First-principles data

PET-OMat-S (machine-learned potential) predicts that Zr3S4 (space group Cmmm) ((100) plane strained biaxially by -3%) has an atomic volume of 19.0 Å^3/atom.